Computed values

magnesium scandium boride (MgScB$_{4}$) (space group Pmmm, No. 47), 1 + 1 superlattice | r²SCAN | bulk resistivity at room temperature: 10.0 micro-ohm cm
vanadium molybdenum nitride (VMoN$_{2}$) (space group P312, No. 149) | GGA-PBEsol | bulk resistivity at room temperature: 22.6 micro-ohm cm